## AgCoCuSn [Pmmm], strained +3% in shear between [010] and [100]
optB88-vdW results
lowest Γ-point phonon frequency excluding acoustic modes (imaginary reported as negative): 57.03 cm^-1

## NbMoPtAl5 [Pmm2]
PET-OMAD-S (machine-learned potential) results
lowest Γ-point phonon frequency excluding acoustic modes (imaginary reported as negative): 98.89 cm^-1

## CaMgO10Ti4 [Amm2]
MACE-MPA-0 (machine-learned potential) results
lowest Γ-point phonon frequency excluding acoustic modes (imaginary reported as negative): 84.51 cm^-1

## GeHfTa [I4/mmm]
DFT-PBEsol results
lowest Γ-point phonon frequency excluding acoustic modes (imaginary reported as negative): 91.09 cm^-1

## CuPd2Zr [I4/mmm]
SevenNet-l3i5 (machine-learned potential) results
lowest Γ-point phonon frequency excluding acoustic modes (imaginary reported as negative): 116.8 cm^-1

## CrRh5 [Cmmm]
MACE-MPA-0 (machine-learned potential) results
lowest Γ-point phonon frequency excluding acoustic modes (imaginary reported as negative): 132.3 cm^-1

## B3Rh2 [P6_3/mmc]
MACE-MPA-0 (machine-learned potential) results
remark: doubtful: it relaxed to a cell whose proportions differ from the given one's by over 8%
lowest Γ-point phonon frequency excluding acoustic modes (imaginary reported as negative): 83.60 cm^-1

## Ga2N3P3Sc4 [P3m1]
PET-MAD-S 1.6 (machine-learned potential) results
lowest Γ-point phonon frequency excluding acoustic modes (imaginary reported as negative): -34.95 cm^-1

## Ga3N2Sn2Ti [P3m1]
DFT-PBEsol results
lowest Γ-point phonon frequency excluding acoustic modes (imaginary reported as negative): -25.64 cm^-1

## hcp Ru [P63/mmc], -0.8% biaxial strain in the (0001) plane
DFT-PBEsol results
lowest Γ-point phonon frequency excluding acoustic modes (imaginary reported as negative): 201.6 cm^-1

## IMgSbTe2 [C2/m]
PET-OMAD-S (machine-learned potential) results
lowest Γ-point phonon frequency excluding acoustic modes (imaginary reported as negative): 29.69 cm^-1

## Ba4Ni [Pm-3m]
DFT-PBEsol results
lowest Γ-point phonon frequency excluding acoustic modes (imaginary reported as negative): 46.56 cm^-1

## FeNd2NiO6 [P4/mmm]
PET-OMat-S (machine-learned potential) results
lowest Γ-point phonon frequency excluding acoustic modes (imaginary reported as negative): -65.03 cm^-1

## Cd2InRh3 [P4/mmm]
SevenNet-0 (machine-learned potential) results
lowest Γ-point phonon frequency excluding acoustic modes (imaginary reported as negative): 80.34 cm^-1

## Co4Cu3 [I4/mmm]
MACE-MPA-0 (machine-learned potential) results
lowest Γ-point phonon frequency excluding acoustic modes (imaginary reported as negative): 81.36 cm^-1

## PtSbSe [P3m1]
DFT-PBEsol results
lowest Γ-point phonon frequency excluding acoustic modes (imaginary reported as negative): 102.5 cm^-1

## Al2AsP [Pmn2_1], uniaxially strained by -1.2% along [010]
DFT-PBEsol results
lowest Γ-point phonon frequency excluding acoustic modes (imaginary reported as negative): 63.97 cm^-1
relative permittivity εr (electronic contribution, averaged over directions): 8.985
direction-averaged n(0): 2.998

## Al4LaMo [Pmma]
PET-OMat-S (machine-learned potential) results
lowest Γ-point phonon frequency excluding acoustic modes (imaginary reported as negative): 80.87 cm^-1

## BrCuITl [P3m1]
PET-OMat-S (machine-learned potential) results
lowest Γ-point phonon frequency excluding acoustic modes (imaginary reported as negative): 18.99 cm^-1

## B4Zr5 [R-3m]
MACE-MPA-0 (machine-learned potential) results
lowest Γ-point phonon frequency excluding acoustic modes (imaginary reported as negative): 61.91 cm^-1

## HfNbS6Sn [R3]
rVV10 results
lowest Γ-point phonon frequency excluding acoustic modes (imaginary reported as negative): 52.37 cm^-1

## Al3AuNb2 [R-3m]
MACE-MPA-0 (machine-learned potential) results
lowest Γ-point phonon frequency excluding acoustic modes (imaginary reported as negative): 43.74 cm^-1

## CdHgTe4Zn2 [Cm]
PET-OMat-S (machine-learned potential) results
lowest Γ-point phonon frequency excluding acoustic modes (imaginary reported as negative): 22.46 cm^-1

## CeCu4In2Y [P4/mmm]
MACE-MPA-0 (machine-learned potential) results
lowest Γ-point phonon frequency excluding acoustic modes (imaginary reported as negative): 49.46 cm^-1